Simulation summary

- gas-phase NO⁺ formation via e⁻ + Co(CO)2(NO)(PH3) → Co(CO)2(PH3) + NO⁺ + 2e⁻: CCSD(T)//ωB97X-D3(BJ) (remark: not checked against measurements; some of this molecule's thresholds have a large triples correction; spin-contaminated) thermochemical threshold energy at 0 K 11.56 eV
- gas-phase ion-pair formation e⁻ + Ta(NMe2) → Ta⁻ + NMe2⁺ (rearranged) + e⁻: r²SCAN-D4//ωB97X-D3(BJ) (remark: not checked against measurements; an atom's spin-orbit lowering may be too small) thermochemical threshold energy at 0 K 9.47 eV
- the gas-phase dissociative ionization e⁻ + BCl2(StBu) → BCl(StBu)⁺ + Cl + 2 e⁻: CCSD(T)//ωB97X-D3(BJ) (remark: not checked against measurements) thermochemical threshold energy at 0 K 11.40 eV
- gas-phase dissociative electron attachment e⁻ + MnCp(CO)2(OH2) → Mn(CO)2(OH2) + Cp⁻: r²SCAN-D4//ωB97X-D3(BJ) (remark: not checked against measurements; the double hybrid and the other functionals disagree) thermochemical threshold energy at 0 K 2.37 eV
- gas-phase dissociative electron attachment e⁻ + BMe3(PMe3) → BMe2(PMe3)⁻ + CH3: B2GP-PLYP-D3(BJ)//ωB97X-D3(BJ) (remark: not checked against measurements) thermochemical threshold energy at 0 K 3.86 eV
- dissociative electron ionisation of isolated SbH2(NiPr2) (products: SbH2, rearranged NiPr2⁺, 2 e⁻): ωB97M-V//ωB97X-D3(BJ) (remark: not checked against measurements) thermochemical threshold energy at 0 K 6.55 eV
- gas-phase dissociative ionization e⁻ + RhCp(CO)(thf) → RhCp(CO) + THF⁺ + 2 e⁻, thf: tetrahydrofuran: B2GP-PLYP-D3(BJ)//ωB97X-D3(BJ) (remark: not checked against measurements; a ground state's spin is unsure) thermochemical threshold energy at 0 K 10.42 eV
- gas-phase dissociative electron attachment e⁻ + Ti(OMe)4(NHMe2) → Ti(OMe)3(NHMe2) + OCH3⁻: ωB97M-V//ωB97X-D3(BJ) (remark: not checked against measurements) thermochemical threshold energy at 0 K 2.23 eV
- gas-phase ion-pair formation e⁻ + Ti(OMe)4(NHMe2) → Ti(OMe)4⁻ + HNMe2⁺ + e⁻: r²SCAN-D4//ωB97X-D3(BJ) (remark: not checked against measurements) thermochemical threshold energy at 0 K 8.50 eV
- gas-phase ion-pair formation e⁻ + Mn(EtCp)(OH) → Mn(EtCp)⁺ + OH⁻ + e⁻: PBE0-D3(BJ)//ωB97X-D3(BJ) (remark: not checked against measurements) thermochemical threshold energy at 0 K 9.00 eV
- gas-phase dissociative ionization e⁻ + AsMe2(SiMe3) → AsMe(SiMe3) + CH3⁺ + 2 e⁻: PBE0-D3(BJ)//ωB97X-D3(BJ) (remark: not checked against measurements) thermochemical threshold energy at 0 K 12.62 eV
- electron-induced breakup of a free VCl3(NiPr2) molecule into structurally rearranged VCl2(NiPr2)⁺, a neutral chlorine atom and 2 outgoing electrons: ωB97M-V//ωB97X-D3(BJ) (remark: not checked against measurements; a ground state's spin is unsure) thermochemical threshold energy at 0 K 10.98 eV
- the gas-phase dissociative electron attachment e⁻ + TaCl4(NHMe) → TaCl3(NHMe)⁻ + Cl: CCSD(T)//ωB97X-D3(BJ) (remark: not checked against measurements; a ground state's spin is unsure) thermochemical threshold energy at 0 K 2.49 eV
- gas-phase dissociative ionization e⁻ + Ni(OH)(dmamp) → Ni(dmamp)⁺ + OH + 2 e⁻, dmamp: 1-dimethylamino-2-methyl-2-propoxo: r²SCAN-D4//ωB97X-D3(BJ) (remark: not checked against measurements) thermochemical threshold energy at 0 K 10.43 eV
- gas-phase dissociative ionization e⁻ + Ni(OH)(hfac) → Ni(hfac) + OH⁺ + 2 e⁻, hfac: hexafluoroacetylacetonato: ωB97M-V//ωB97X-D3(BJ) (remark: not checked against measurements) thermochemical threshold energy at 0 K 16.34 eV
- gas-phase dissociative electron attachment e⁻ + Cu(nacnac)(NCMe) → Cu(NCMe) + nacnac⁻, NCMe: acetonitrile, nacnac: N,N'-dimethyl-2,4-pentanediiminato: PBE0-D3(BJ)//ωB97X-D3(BJ) (remark: not checked against measurements) thermochemical threshold energy at 0 K 2.34 eV
- gas-phase dissociative ionization e⁻ + Fe(acac)3 → Fe(acac)2 + acac⁺ (rearranged) + 2 e⁻, acac: acetylacetonato: r²SCAN-D4//ωB97X-D3(BJ) (remark: not checked against measurements) thermochemical threshold energy at 0 K 10.88 eV
- gas-phase dissociative electron attachment e⁻ + Nb(O)H(OiPr)2 → NbH(OiPr)2⁻ + O: PBE0-D3(BJ)//ωB97X-D3(BJ) (remark: not checked against measurements; a ground state's spin is unsure) thermochemical threshold energy at 0 K 7.31 eV
- gas-phase dissociative ionization e⁻ + TiCl2(NMe2) → TiCl2 + NMe2⁺ (rearranged) + 2 e⁻: PBE0-D3(BJ)//ωB97X-D3(BJ) (remark: not checked against measurements) thermochemical threshold energy at 0 K 9.27 eV
- gas-phase dissociative ionization e⁻ + Mo(vtms)(CO)4 → Mo(CO)4 + SiMe3(vinyl)⁺ + 2 e⁻, vtms: vinyltrimethylsilane: r²SCAN-D4//ωB97X-D3(BJ) (remark: not checked against measurements; a structure keeps a stray imaginary mode) thermochemical threshold energy at 0 K 10.33 eV
- gas-phase dissociative electron attachment e⁻ + Pt(vtms)(CO)2 → Pt(vtms)(CO)⁻ + CO, vtms: vinyltrimethylsilane: PBE0-D3(BJ)//ωB97X-D3(BJ) (remark: not checked against measurements) thermochemical threshold energy at 0 K 0.50 eV
- gas-phase dissociative ionization e⁻ + Pt(CO)2(PMe3) → Pt(CO)2 + PMe3⁺ + 2 e⁻: r²SCAN-D4//ωB97X-D3(BJ) (remark: not checked against measurements) thermochemical threshold energy at 0 K 9.10 eV
- gas-phase dissociative electron attachment e⁻ + SbCl2(NEt2) → SbCl(NEt2) + Cl⁻: r²SCAN-D4//ωB97X-D3(BJ) (remark: not checked against measurements) thermochemical threshold energy at 0 K -0.08 eV
- the gas-phase dissociative electron attachment e⁻ + CrO2(OEt)2 → CrO2(OEt)⁻ + OEt: B2GP-PLYP-D3(BJ)//ωB97X-D3(BJ) (remark: not checked against measurements; the double hybrid and the other functionals disagree; a structure keeps a stray imaginary mode) thermochemical threshold energy at 0 K 2.24 eV